Calculated properties

| formula | symmetry | observed | theory | result |
|---|---|---|---|---|
| TiWIrCu | P4mm | - | PET-OMAD-S (machine-learned potential) | volume 14 Å³/atom |
| zincblende cadmium selenide | F-43m | CdSe (P63mc): hole mass 0.6 m_e (density-of-states) | TPSS | mh* (harmonic average over directions) 0.183 m_0 |
| OsO2 | P42/mnm | - | r2SCAN meta-GGA | (ρλ)_c 19.70 10⁻¹⁶ Ω m² |
| Li3Ga2 | R-3m | - | PBEsol+D3(BJ) | average DOS within approximately ±0.2 eV of the Fermi level 0.176 states/eV per atom |